Relaxed structures from a DFT study of a Si vacancy near the interface of HfSiO4 on Si(001)

They can include metastable forms and reference structures, such as a clean host or a free molecule. Learned potentials proposed many of the starting structures, and made any amorphous part.

A periodic cell (H4Hf19O88Si122, charge -3, net moment 1 μB), relaxed in r2SCAN:
233
Lattice="10.8885 0 0 0 10.8885 0 -1.2979 0.0441 32.6726" pbc="T T T"
O 1.176 3.916 0.077
O 3.536 6.777 0.061
O 9.204 1.402 0.153
Si 0.221 5.198 0.5
Si 4.778 5.747 0.482
Si 5.591 10.226 0.493
Si 10.306 0.322 0.726
Si 8.068 2.473 0.67
Si 7.394 8.632 0.667
Si 2.241 2.861 0.787
Si 2.52 7.892 0.772
Si 6.431 1.222 1.809
Si 9.293 4.16 1.766
Si 6.408 6.854 1.831
Si 3.803 9.506 1.892
Si 9.142 9.554 1.937
Si 3.802 4.117 1.954
Si 1.004 1.382 2.077
Si 1.072 6.693 2.111
Si 7.849 5.466 3.126
Si 5.135 2.648 3.223
Si 10.542 2.817 3.331
Si 5.083 8.126 3.332
Si 10.532 8.162 3.267
Si 2.426 10.859 3.283
Si 7.783 10.89 3.343
Si 2.463 5.378 3.455
Si 6.525 4.063 4.541
Si 9.176 1.402 4.638
Si 9.159 6.802 4.595
Si 1.048 9.507 4.638
Si 3.749 1.341 4.674
Si 3.783 6.799 4.744
Si 6.407 9.524 4.715
Si 1.051 4.022 4.774
Si 10.583 0.05 5.967
Si 7.83 2.746 6.002
Si 5.18 5.395 5.993
Si 10.552 5.474 5.99
Si 2.42 8.185 6.047
Si 7.834 8.16 5.996
Si 2.356 2.584 6.137
Si 5.002 10.841 6.123
Si 6.452 1.371 7.349
Si 3.788 4.038 7.347
Si 1.011 6.845 7.346
Si 9.251 9.527 7.3
Si 9.213 4.112 7.357
Si 6.515 6.785 7.373
Si 1.057 1.137 7.573
Si 3.557 9.561 7.603
Si 7.888 0.023 8.645
Si 2.44 5.481 8.646
Si -0.291 2.735 8.673
Si 7.923 5.498 8.749
Si 5.136 8.18 8.69
Si -0.105 8.405 8.71
Si 5.092 2.678 8.757
Si 1.663 10.161 9.361
Si 3.638 1.22 9.943
Si 9.23 1.385 10.034
Si 1.115 4.109 10.018
Si 6.506 4.092 10.046
Si 9.359 6.961 9.979
Si 6.537 9.563 10.03
Si 3.777 6.832 10.061
Si -0.101 10.892 11.12
Si 2.413 8.377 11.204
Si 5.174 0.093 11.344
Si 2.553 2.772 11.342
Si -0.207 5.556 11.334
Si 7.867 2.73 11.403
Si 5.169 5.489 11.393
Si 7.954 8.236 11.382
Si 1.12 1.398 12.562
Si 9.29 4.16 12.617
Si 1.163 6.936 12.697
Si 6.546 6.869 12.719
Si 3.86 9.561 12.654
Si 9.372 9.646 12.657
Si 6.515 1.371 12.815
Si 3.853 4.14 12.796
Si 2.475 0.066 13.937
Si -0.185 2.784 13.877
Si 7.893 5.433 14.003
Si 2.499 5.548 14.123
Si -0.266 8.232 14.084
Si 5.214 8.291 14.096
Si 7.939 10.889 14.132
Si 5.181 2.766 14.211
Si 9.368 1.487 15.262
Si 1.1 4.086 15.356
Si 9.139 6.875 15.373
Si 1.192 9.615 15.372
Si 3.687 1.395 15.472
Si 6.633 4.106 15.536
Si 3.902 6.904 15.498
Si 6.581 9.538 15.64
Si -0.47 5.329 16.518
Si -0.075 0.251 16.597
Si 8.389 3.004 16.746
Si 5.667 5.916 16.676
Si 2.051 2.498 16.845
Si 7.365 7.584 16.838
Si 2.777 8.548 16.766
Si 4.934 10.815 16.789
O 9.395 4.238 17.219
O 0.935 1.335 17.433
O 3.883 9.662 17.546
H 10.029 10.391 17.613
O 0.334 6.186 17.66
O 5.378 0.847 18.097
O 8.234 2.1 18.086
H 5.309 5.574 18.078
O 2.422 3.039 18.345
O 2.121 8.209 18.257
O 7.662 7.55 18.481
Hf 0.602 7.188 19.258
O 3.161 0.66 19.605
Si 4.793 1.018 19.581
O -0.313 0.477 19.827
O 9.931 8.575 19.761
Hf 3.214 9.419 19.779
Hf 8.843 1.757 19.918
Hf 1.514 2.096 19.87
O 9.82 5.904 19.999
O -0.12 3.269 20.117
O 4.158 7.746 20.122
O 5.096 2.456 20.236
O 7.525 0.408 20.285
O 4.321 5.056 20.261
O 1.936 6.271 20.318
Hf 8.256 7.306 20.323
O 1.296 9.267 20.288
O 5.212 10.55 20.447
O 8.326 3.661 20.459
Si -0.21 9.865 20.479
Si 9.726 4.405 20.701
Si 3.502 6.38 20.738
Si 4.216 3.617 20.994
O 2.683 3.152 21.051
O 7.603 9 21.249
Si 6.63 10.378 21.408
O 7.046 6.237 21.648
O 1.374 0.959 21.875
O 3.173 9.771 22.04
O -0.609 9.906 22.045
O 9.337 1.673 22.107
O 9.98 4.743 22.28
O 3.598 6.57 22.325
O 9.288 7.371 22.354
O 4.875 3.885 22.496
O 6.915 0.573 22.636
O 5.741 9.254 22.586
Si 2.657 0.302 22.688
O 3.822 1.364 22.924
Si 8.016 1.675 23.109
Si 9.653 6.037 23.21
Hf 7.336 8.013 23.165
Hf -0.184 0.404 23.286
Hf 6.534 5.057 23.302
Hf 4.11 8.221 23.284
O 7.312 3.108 23.36
O 5.73 6.974 23.875
O 8.244 5.875 24.042
O 2.068 7.992 24.017
O 1.849 10.899 24.086
Hf 4.575 2.685 24.194
O 0.028 6.182 24.188
O 8.89 0.997 24.347
O 7.845 9.13 24.653
Si 1.328 6.822 24.882
O -0.24 10.029 24.941
O 5.672 1.296 25.013
O 3.976 9.204 25.148
O 5.616 4.387 25.174
O 2.416 5.663 25.229
O 3.005 3.118 25.322
Hf 1.742 9.438 25.711
Hf 8.861 10.319 25.786
Si 2.515 4.382 26.216
O 0.942 7.691 26.193
Si 5.9 1.083 26.577
Si 4.512 9.251 26.685
O 7.436 0.673 26.921
O 1.06 4.253 26.95
O -1.064 1.164 26.966
O 5.635 8.142 27.058
O 5.053 10.713 27.076
Hf 5.693 4.408 27.222
O 1.202 10.642 27.196
O 5.596 2.478 27.3
O 3.577 4.601 27.449
O 8.98 9.166 27.401
O 3.138 9.088 27.503
O 7.615 4.685 27.747
Si 0.2 0.757 27.836
O 1.114 1.998 28.424
Si 5.791 7.635 28.619
Hf 8.4 1.07 28.689
O 5.179 6.127 28.656
Hf 0.588 4.082 28.802
O 9.557 3.175 28.902
Si 8.478 8.866 28.903
Si 8.633 4.567 29.003
O 7.38 7.658 28.976
O 3.517 0.829 29.084
O -0.938 5.578 29.071
O -0.595 0.26 29.191
O 7.829 10.237 29.462
Si 2.29 1.677 29.611
O 5.239 3.79 29.555
O 4.902 8.559 29.576
Hf 3.669 5.028 29.741
O 1.606 5.698 29.655
Hf 3.34 9.765 29.715
O 7.151 2.051 29.772
O -1.094 8.477 29.831
O 2.397 3.292 29.91
O 1.61 8.768 29.952
O 7.706 4.518 30.341
Si 6.53 3.367 30.45
Hf 0.17 6.996 30.462
O 1.551 0.658 30.636
Hf 0.171 10.082 30.792
O 3.942 5.364 31.616
O 3.827 10.228 31.587
O -0.965 6.067 31.744
O 6.089 3.149 31.973
H 6.517 8.284 31.962
O 0.374 8.405 32.085
O -1.1 10.77 32.053
H 1.651 2.216 32.357

A periodic cell (H4Hf19O88Si122, charge -3, net moment 1 μB), relaxed in r2SCAN:
233
Lattice="10.8885 0 0 0 10.8885 0 -1.2979 0.0441 32.6726" pbc="T T T"
O 9.289 1.39 0.143
O 1.261 3.89 0.068
O 3.607 6.782 0.058
Si 0.298 5.16 0.507
Si 4.84 5.742 0.472
Si 5.665 10.223 0.491
Si 10.391 0.314 0.727
Si 8.156 2.457 0.673
Si 7.463 8.623 0.66
Si 2.324 2.838 0.789
Si 2.573 7.878 0.767
Si 6.551 1.203 1.83
Si 9.381 4.122 1.801
Si 6.483 6.835 1.817
Si 3.883 4.112 1.947
Si 3.86 9.507 1.87
Si 9.235 9.527 1.915
Si 1.078 1.376 2.089
Si 1.15 6.648 2.121
Si 7.925 5.452 3.125
Si 5.242 2.657 3.192
Si 5.148 8.121 3.296
Si 10.598 8.121 3.255
Si 2.499 10.852 3.284
Si 10.633 2.788 3.385
Si 7.952 10.886 3.359
Si 2.533 5.329 3.482
Si 6.621 4.05 4.55
Si 3.843 1.382 4.616
Si 9.233 6.765 4.612
Si 1.083 9.492 4.608
Si 6.54 9.499 4.636
Si 3.852 6.797 4.722
Si 9.362 1.34 4.755
Si 1.155 3.948 4.852
Si 7.949 2.729 6.007
Si 5.251 5.416 5.969
Si 10.623 5.424 6.015
Si 7.893 8.147 5.988
Si 2.457 8.192 5.995
Si 5.169 10.883 5.96
Si -0.03 0.032 6.146
Si 2.474 2.468 6.226
Si 6.509 1.4 7.321
Si 3.827 4.088 7.292
Si 1.056 6.855 7.34
Si 9.273 9.568 7.267
Si 3.594 9.776 7.322
Si 9.348 4.013 7.418
Si 6.512 6.832 7.367
Si 1.834 0.69 8.068
Si 7.893 0.037 8.643
Si 2.434 5.469 8.644
Si 5.047 8.299 8.646
Si -0.083 2.555 8.74
Si 5.157 2.776 8.69
Si 7.915 5.452 8.725
Si -0.304 8.241 8.681
Si 3.596 1.444 9.827
Si 1.044 9.784 9.838
Si 9.192 1.429 10.043
Si 1.062 4.153 10.046
Si 3.72 6.898 10.015
Si 9.22 6.902 10.043
Si 6.473 9.614 10.008
Si 6.482 4.142 10.067
Si 5.034 0.133 11.255
Si 2.338 8.335 11.293
Si -0.357 0.031 11.35
Si 2.483 2.835 11.362
Si 7.805 2.754 11.417
Si 5.1 5.548 11.381
Si -0.293 5.556 11.369
Si 7.827 8.249 11.396
Si 1.07 1.425 12.591
Si 9.218 4.165 12.656
Si 3.774 9.627 12.655
Si 6.386 1.403 12.78
Si 3.798 4.184 12.805
Si 1.034 6.931 12.757
Si 6.461 6.884 12.754
Si 9.184 9.609 12.782
Si -0.254 2.798 13.888
Si 2.396 0.093 13.96
Si 7.821 5.45 14.016
Si 2.426 5.569 14.13
Si -0.366 8.239 14.148
Si 5.125 8.321 14.072
Si 7.776 0.034 14.155
Si 5.11 2.802 14.216
Si 9.265 1.51 15.247
Si 1.031 4.1 15.359
Si 9.048 6.873 15.412
Si 1.107 9.645 15.388
Si 3.609 1.43 15.474
Si 6.574 4.121 15.55
Si 3.821 6.95 15.482
Si 6.473 9.537 15.648
Si -0.536 5.333 16.517
Si -0.173 0.283 16.573
Si 5.577 5.937 16.644
Si 8.325 3.02 16.747
Si 2.7 8.578 16.748
Si 1.974 2.514 16.831
Si 7.273 7.589 16.831
Si 4.856 10.842 16.773
O 9.346 4.235 17.229
O 0.836 1.373 17.397
O 3.799 9.695 17.53
O 0.289 6.187 17.649
H 9.937 10.424 17.596
H 5.169 5.585 18.03
O 5.326 0.857 18.084
O 8.169 2.113 18.087
O 2.073 8.209 18.244
O 2.366 3.034 18.334
O 7.586 7.58 18.475
Hf 0.564 7.187 19.247
O 3.124 0.671 19.609
Si 4.757 1.026 19.574
O 9.899 8.585 19.746
O -0.338 0.487 19.821
Hf 3.174 9.427 19.757
Hf 8.812 1.768 19.908
Hf 1.483 2.111 19.877
O 9.776 5.912 19.986
O -0.156 3.28 20.111
O 4.12 7.756 20.1
O 5.065 2.465 20.227
O 4.293 5.065 20.247
O 7.5 0.417 20.28
O 1.903 6.273 20.306
Hf 8.219 7.322 20.302
O 1.264 9.272 20.284
O 5.186 10.561 20.437
O 8.291 3.666 20.465
Si -0.241 9.872 20.468
Si 9.69 4.415 20.695
Si 3.47 6.388 20.72
O 2.657 3.167 21.049
Si 4.192 3.629 20.988
O 7.581 9.011 21.242
Si 6.603 10.386 21.398
O 7.026 6.249 21.635
O 1.357 0.97 21.879
O 3.152 9.776 22.031
O -0.634 9.914 22.036
O 9.314 1.679 22.104
O 9.96 4.757 22.27
O 3.576 6.579 22.307
O 9.269 7.384 22.346
O 4.86 3.897 22.485
O 6.894 0.572 22.632
O 5.72 9.26 22.576
Si 2.643 0.307 22.684
O 3.814 1.364 22.92
Si 7.995 1.674 23.107
Si 9.638 6.051 23.201
Hf 7.32 8.022 23.157
Hf -0.199 0.406 23.28
Hf 6.519 5.07 23.287
Hf 4.09 8.225 23.269
O 7.275 3.101 23.361
O 5.712 6.976 23.86
O 8.228 5.881 24.031
O 2.055 7.991 24.01
O 1.84 10.899 24.083
Hf 4.601 2.677 24.179
O 0.012 6.191 24.183
O 8.875 0.996 24.345
O 7.832 9.129 24.654
Si 1.319 6.818 24.876
O -0.246 10.027 24.934
O 5.687 1.287 25.014
O 3.969 9.191 25.147
O 5.626 4.394 25.171
O 2.41 5.658 25.216
O 3.035 3.12 25.312
Hf 1.745 9.433 25.703
Hf 8.859 10.315 25.782
Si 2.537 4.38 26.206
O 0.946 7.686 26.191
Si 5.912 1.077 26.578
Si 4.519 9.238 26.68
O 7.448 0.67 26.931
O 1.087 4.242 26.948
O -1.05 1.157 26.967
O 5.644 8.127 27.048
O 5.074 10.696 27.066
Hf 5.717 4.403 27.208
O 1.216 10.634 27.188
O 5.606 2.473 27.298
O 3.601 4.605 27.439
O 9.001 9.166 27.399
O 3.152 9.083 27.51
O 7.643 4.671 27.736
Si 0.217 0.751 27.832
O 1.141 1.986 28.417
Si 5.816 7.624 28.608
Hf 8.423 1.058 28.694
O 5.213 6.113 28.652
Hf 0.616 4.068 28.8
O 9.584 3.165 28.899
Si 8.507 8.856 28.9
Si 8.661 4.558 28.992
O 7.407 7.65 28.962
O 3.56 0.824 29.062
O -0.91 5.568 29.065
O -0.567 0.252 29.192
O 7.862 10.223 29.474
Si 2.329 1.665 29.59
O 5.265 3.774 29.572
O 4.934 8.549 29.572
Hf 3.702 5.015 29.734
O 1.633 5.682 29.659
Hf 3.382 9.766 29.719
O 7.181 2.044 29.779
O -1.059 8.461 29.823
O 2.429 3.278 29.9
O 1.661 8.749 29.965
O 7.736 4.518 30.331
Si 6.566 3.363 30.457
Hf 0.197 6.972 30.463
O 1.607 0.625 30.611
Hf 0.218 10.058 30.774
O 3.989 5.353 31.606
O 3.909 10.247 31.583
O -0.922 6.032 31.75
O 6.162 3.151 31.991
H 6.58 8.278 31.953
O 0.406 8.375 32.087
O -1.007 10.769 32.061
H 1.734 2.179 32.367

A periodic cell (H4Hf19O88Si122, charge -3, net moment 1 μB), relaxed in r2SCAN:
233
Lattice="10.8885 0 0 0 10.8885 0 -1.2979 0.0441 32.6726" pbc="T T T"
O 3.563 6.82 0.036
O 9.242 1.443 0.129
O 1.206 3.952 0.062
Si 0.247 5.23 0.488
Si 4.804 5.789 0.462
Si 5.623 10.26 0.476
Si 10.343 0.364 0.705
Si 8.1 2.506 0.652
Si 7.424 8.665 0.651
Si 2.276 2.903 0.772
Si 2.548 7.934 0.752
Si 6.472 1.255 1.785
Si 9.318 4.192 1.756
Si 6.434 6.889 1.82
Si 3.836 4.171 1.934
Si 3.838 9.541 1.876
Si 9.188 9.585 1.902
Si 1.038 1.423 2.06
Si 1.098 6.739 2.085
Si 7.878 5.503 3.116
Si 5.185 2.702 3.179
Si 2.46 0.009 3.261
Si 7.845 0.04 3.307
Si 10.577 2.857 3.32
Si 5.116 8.164 3.324
Si 10.556 8.191 3.251
Si 2.502 5.453 3.429
Si 6.558 4.103 4.534
Si 3.806 1.403 4.608
Si 9.222 1.429 4.633
Si 9.184 6.832 4.597
Si 1.073 9.536 4.607
Si 1.087 4.103 4.726
Si 6.483 9.56 4.667
Si 3.803 6.865 4.758
Si 5.088 0.013 6.025
Si -0.236 0.081 5.965
Si 2.407 2.667 6.04
Si 7.874 2.775 5.987
Si 5.2 5.441 5.984
Si 10.584 5.507 5.994
Si 7.864 8.193 6.002
Si 2.45 8.285 6.07
Si 6.488 1.408 7.326
Si 3.822 4.063 7.328
Si 1.051 6.883 7.348
Si 9.289 9.563 7.306
Si 9.272 4.096 7.364
Si 6.498 6.843 7.381
Si 1.286 1.128 7.453
Si 3.562 9.83 7.516
Si 7.887 0.026 8.638
Si -0.188 2.649 8.649
Si 2.445 5.475 8.637
Si 5.099 2.676 8.747
Si 7.895 5.468 8.739
Si -0.21 8.293 8.745
Si 5.06 8.289 8.672
Si 3.622 1.152 9.82
Si 1.308 9.759 9.854
Si 9.255 1.358 10.019
Si 1.131 4.081 10.011
Si 6.493 4.074 10.035
Si 3.76 6.85 10.04
Si 9.287 6.881 10.015
Si 6.525 9.569 10.033
Si 5.138 0.095 11.317
Si 2.563 2.697 11.288
Si -0.232 5.491 11.342
Si -0.24 10.838 11.295
Si 7.859 2.696 11.39
Si 5.138 5.471 11.38
Si 2.369 8.235 11.36
Si 7.901 8.2 11.397
Si 1.114 1.379 12.572
Si 9.26 4.117 12.631
Si 6.501 6.836 12.733
Si 3.841 9.561 12.664
Si 6.487 1.338 12.809
Si 3.816 4.094 12.773
Si 1.098 6.826 12.787
Si 9.263 9.581 12.759
Si -0.21 2.748 13.89
Si 2.45 0.044 13.958
Si 7.865 5.405 14.012
Si -0.31 8.182 14.136
Si 5.17 8.259 14.107
Si 5.161 2.746 14.201
Si 2.479 5.469 14.162
Si 7.868 10.866 14.186
Si 9.345 1.45 15.28
Si 1.068 4.034 15.387
Si 9.101 6.829 15.412
Si 1.167 9.58 15.385
Si 3.672 1.376 15.478
Si 6.609 4.073 15.543
Si 3.868 6.867 15.514
Si 6.528 9.501 15.667
Si -0.496 5.288 16.548
Si -0.096 0.214 16.614
Si 5.635 5.876 16.688
Si 8.364 2.97 16.759
Si 2.751 8.518 16.782
Si 4.9 10.792 16.806
Si 2.032 2.457 16.863
Si 7.326 7.547 16.86
O 9.371 4.198 17.248
O 0.924 1.29 17.446
O 3.845 9.645 17.562
H 10.01 10.353 17.631
O 0.317 6.15 17.679
O 5.353 0.827 18.108
O 8.199 2.064 18.095
H 5.271 5.531 18.087
O 2.097 8.181 18.271
O 2.404 3.007 18.358
O 7.626 7.531 18.499
Hf 0.583 7.162 19.274
O 3.146 0.642 19.624
Si 4.777 1 19.595
O -0.327 0.458 19.835
O 9.915 8.557 19.767
Hf 3.194 9.402 19.793
Hf 8.828 1.737 19.924
Hf 1.5 2.079 19.892
O 9.8 5.886 20.009
O -0.133 3.255 20.127
O 4.14 7.73 20.13
O 5.082 2.441 20.242
O 7.514 0.388 20.294
O 4.306 5.042 20.266
O 1.92 6.252 20.336
Hf 8.239 7.291 20.336
O 1.278 9.247 20.302
O 8.31 3.641 20.463
Si -0.227 9.846 20.487
O 5.202 10.535 20.459
Si 9.708 4.386 20.711
Si 3.488 6.363 20.749
Si 4.205 3.604 21.003
O 2.672 3.141 21.064
O 7.595 8.987 21.262
Si 6.619 10.364 21.42
O 7.034 6.224 21.656
O 1.367 0.946 21.881
O 3.165 9.759 22.044
O 9.329 1.66 22.107
O -0.623 9.892 22.054
O 9.962 4.727 22.29
O 3.591 6.553 22.335
O 9.28 7.358 22.36
O 4.87 3.873 22.501
O 6.906 0.565 22.643
O 5.735 9.245 22.596
Si 2.652 0.291 22.694
O 3.817 1.352 22.927
Si 8.009 1.667 23.111
Si 9.645 6.025 23.218
Hf 7.332 8.003 23.18
Hf -0.191 0.393 23.291
Hf 6.527 5.045 23.31
Hf 4.105 8.208 23.288
O 7.311 3.102 23.361
O 5.723 6.965 23.883
O 2.062 7.992 24.016
O 8.236 5.869 24.052
O 1.843 10.893 24.091
Hf 4.568 2.676 24.198
O 0.026 6.175 24.188
O 8.887 0.993 24.349
O 7.839 9.128 24.66
Si 1.325 6.819 24.88
O -0.245 10.022 24.944
O 5.673 1.292 25.015
O 3.977 9.204 25.142
O 5.612 4.38 25.172
O 2.423 5.664 25.215
O 3 3.116 25.324
Hf 1.745 9.433 25.715
Hf 8.859 10.32 25.789
Si 2.52 4.389 26.211
O 0.943 7.684 26.194
Si 5.905 1.086 26.579
Si 4.518 9.252 26.677
O 7.443 0.682 26.922
O 1.064 4.272 26.943
O -1.057 1.177 26.953
O 5.644 8.146 27.046
O 5.064 10.71 27.076
Hf 5.7 4.412 27.222
O 1.214 10.658 27.184
O 5.598 2.481 27.297
O 3.585 4.613 27.439
O 8.989 9.172 27.401
O 3.142 9.091 27.492
O 7.626 4.696 27.732
Si 0.212 0.778 27.82
O 1.128 2.018 28.407
O 5.191 6.14 28.646
Si 5.803 7.646 28.609
Hf 8.415 1.089 28.684
Hf 0.599 4.101 28.797
O 9.569 3.193 28.892
Si 8.489 8.882 28.904
Si 8.647 4.587 28.988
O 7.39 7.673 28.974
O 3.534 0.85 29.06
O -0.924 5.597 29.057
O -0.579 0.281 29.177
O 5.252 3.807 29.54
O 7.845 10.255 29.461
Si 2.309 1.698 29.59
O 1.621 5.717 29.645
O 4.914 8.575 29.561
Hf 3.68 5.049 29.73
Hf 3.359 9.789 29.704
O 7.165 2.073 29.762
O -1.078 8.498 29.825
O 2.412 3.311 29.896
O 1.631 8.788 29.936
O 7.72 4.544 30.324
Si 6.545 3.391 30.436
Hf 0.191 7.022 30.452
O 1.578 0.676 30.618
Hf 0.194 10.106 30.774
O 3.966 5.398 31.598
O 3.854 10.255 31.57
O -0.948 6.097 31.73
H 6.534 8.304 31.946
O 6.109 3.182 31.96
O -1.063 10.819 32.031
O 0.394 8.439 32.068
H 1.687 2.26 32.341

A periodic cell (H4Hf19O88Si122, charge -2), relaxed in r2SCAN:
233
Lattice="10.8885 0 0 0 10.8885 0 -1.2979 0.0441 32.6726" pbc="T T T"
O 3.535 6.857 0.049
O 9.215 1.476 0.148
O 1.186 3.981 0.078
Si 0.226 5.261 0.489
Si 4.774 5.828 0.475
Si 5.581 10.292 0.485
Si 10.301 0.382 0.717
Si 8.068 2.537 0.653
Si 7.38 8.703 0.676
Si 2.269 2.959 0.807
Si 2.516 7.969 0.758
Si 9.284 4.232 1.744
Si 6.434 1.296 1.792
Si 6.386 6.938 1.854
Si 3.801 9.575 1.891
Si 1.022 1.445 2.046
Si 3.798 4.254 1.989
Si 9.115 9.631 1.95
Si 1.061 6.777 2.091
Si 7.845 5.539 3.114
Si 5.158 2.754 3.179
Si 10.508 8.219 3.25
Si 2.43 0.042 3.271
Si 10.551 2.884 3.285
Si 7.748 0.072 3.362
Si 5.066 8.217 3.364
Si 2.474 5.561 3.488
Si 6.523 4.156 4.538
Si 3.801 1.436 4.599
Si 9.18 1.476 4.604
Si 9.133 6.869 4.599
Si 1.041 9.543 4.598
Si 1.042 4.15 4.691
Si 6.35 9.624 4.773
Si 3.746 7.002 4.864
Si 10.59 0.082 5.9
Si 2.409 2.74 5.968
Si 7.852 2.809 5.967
Si 5.175 5.512 5.987
Si 10.542 5.521 5.969
Si 7.798 8.221 6.005
Si 4.899 0.061 6.181
Si 2.389 8.459 6.218
Si 1.281 1.153 7.285
Si 6.5 1.404 7.283
Si 3.822 4.091 7.303
Si 9.274 4.088 7.34
Si 1.047 6.859 7.303
Si 9.264 9.564 7.282
Si 6.447 6.899 7.417
Si 3.071 10.261 7.976
Si 7.879 0.013 8.625
Si -0.163 2.626 8.62
Si 2.457 5.481 8.624
Si 5.185 2.734 8.679
Si 7.891 5.468 8.712
Si -0.272 8.2 8.677
Si 4.976 8.366 8.71
Si 3.847 1.16 9.793
Si 1.312 9.513 9.819
Si 9.293 1.318 9.979
Si 1.166 4.045 9.972
Si 6.554 4.061 10.049
Si 3.826 6.795 10.038
Si 9.293 6.817 10.03
Si 6.572 9.504 10.026
Si 2.583 2.626 11.225
Si -0.157 10.811 11.221
Si 5.232 0.023 11.334
Si -0.195 5.431 11.327
Si 7.918 2.654 11.376
Si 5.188 5.426 11.387
Si 2.442 8.131 11.382
Si 7.941 8.153 11.401
Si 1.163 1.328 12.546
Si 9.297 4.077 12.627
Si 3.873 4.015 12.736
Si 6.538 6.799 12.742
Si 3.877 9.523 12.66
Si 9.345 9.523 12.713
Si 6.548 1.31 12.806
Si 1.122 6.758 12.785
Si -0.168 2.703 13.867
Si 7.905 5.368 14.013
Si 2.491 10.893 13.952
Si 2.527 5.4 14.132
Si -0.263 8.131 14.129
Si 5.205 8.22 14.106
Si 7.935 10.818 14.146
Si 5.208 2.696 14.198
Si 9.386 1.406 15.256
Si 1.105 3.988 15.369
Si 9.141 6.791 15.409
Si 1.212 9.533 15.367
Si 3.713 1.335 15.472
Si 6.65 4.034 15.536
Si 3.903 6.817 15.501
Si 6.578 9.465 15.645
Si -0.449 5.253 16.542
Si -0.063 0.161 16.586
Si 8.407 2.927 16.744
Si 5.674 5.837 16.679
Si 2.788 8.479 16.782
Si 4.944 10.752 16.798
Si 2.063 2.413 16.852
Si 7.364 7.512 16.856
O 9.416 4.154 17.222
O 0.955 1.241 17.394
O 3.899 9.594 17.53
H 10.046 10.301 17.604
O 0.365 6.11 17.669
O 5.382 0.792 18.095
O 8.241 2.015 18.07
H 5.303 5.492 18.076
O 2.414 2.969 18.343
O 2.114 8.168 18.259
O 7.653 7.509 18.488
Hf 0.603 7.139 19.271
O 3.167 0.621 19.599
Si 4.798 0.979 19.583
O -0.307 0.434 19.819
O 9.934 8.536 19.758
Hf 3.215 9.386 19.817
Hf 8.849 1.708 19.92
Hf 1.523 2.064 19.91
O 9.821 5.867 19.995
O -0.106 3.239 20.125
O 4.166 7.711 20.107
O 5.1 2.424 20.223
O 7.523 0.372 20.287
O 4.331 5.026 20.26
O 1.946 6.24 20.329
Hf 8.253 7.272 20.342
O 1.295 9.217 20.299
O 8.333 3.619 20.432
Si -0.21 9.824 20.481
O 5.215 10.518 20.455
Si 9.726 4.368 20.701
Si 3.516 6.351 20.744
Si 4.235 3.588 20.997
O 2.698 3.129 21.059
O 7.605 8.972 21.258
Si 6.631 10.351 21.422
O 7.047 6.208 21.651
O 1.384 0.928 21.864
O 3.18 9.746 22.038
O -0.608 9.877 22.045
O 9.343 1.642 22.091
O 9.966 4.712 22.279
O 3.617 6.554 22.327
O 9.295 7.343 22.343
O 4.89 3.856 22.496
O 6.918 0.561 22.636
O 5.747 9.236 22.598
Si 2.663 0.277 22.69
O 3.822 1.343 22.924
Si 8.026 1.662 23.101
Si 9.66 6.013 23.209
Hf 7.347 7.99 23.181
Hf -0.182 0.377 23.287
O 7.349 3.106 23.348
Hf 6.545 5.028 23.318
Hf 4.125 8.197 23.308
O 5.739 6.959 23.891
O 8.251 5.871 24.046
O 2.077 7.99 24.016
O 1.846 10.882 24.081
Hf 4.545 2.679 24.203
O 0.044 6.168 24.171
O 8.902 0.988 24.338
O 7.853 9.127 24.65
Si 1.334 6.819 24.875
O -0.242 10.018 24.944
O 5.663 1.307 25.015
O 5.61 4.372 25.167
O 2.43 5.666 25.219
O 3.977 9.21 25.155
O 2.983 3.116 25.334
Hf 1.74 9.436 25.72
Hf 8.859 10.321 25.79
Si 2.51 4.393 26.219
O 0.942 7.684 26.187
Si 5.896 1.097 26.579
Si 4.51 9.271 26.692
O 7.432 0.677 26.913
O 1.051 4.289 26.946
O -1.068 1.186 26.951
O 5.642 8.174 27.066
O 5.033 10.739 27.086
Hf 5.688 4.423 27.226
O 1.207 10.677 27.176
O 5.607 2.493 27.305
O 3.575 4.616 27.448
O 8.978 9.171 27.4
O 3.134 9.1 27.508
O 7.608 4.722 27.742
Si 0.202 0.792 27.819
O 1.107 2.034 28.42
Si 5.791 7.66 28.626
Hf 8.399 1.104 28.677
O 5.17 6.157 28.653
Hf 0.583 4.122 28.799
O 9.553 3.215 28.889
Si 8.474 8.894 28.904
Si 8.631 4.608 28.995
O 7.378 7.684 28.99
O 3.483 0.856 29.098
O -0.94 5.618 29.07
O -0.594 0.292 29.173
O 5.235 3.823 29.544
O 7.829 10.271 29.451
Si 2.267 1.72 29.625
O 1.607 5.746 29.647
O 4.903 8.585 29.585
Hf 3.664 5.066 29.742
Hf 3.344 9.792 29.708
O 7.154 2.084 29.767
O -1.095 8.518 29.831
O 2.387 3.337 29.91
O 1.602 8.826 29.946
O 7.705 4.556 30.334
Si 6.529 3.403 30.436
Hf 0.174 7.048 30.451
O 1.51 0.744 30.678
Hf 0.161 10.141 30.79
O 3.94 5.422 31.619
O 3.814 10.279 31.584
O -0.966 6.13 31.739
O 6.08 3.196 31.959
H 6.501 8.325 31.98
O -1.134 10.799 32.046
O 0.371 8.47 32.077
H 1.748 2.349 32.402
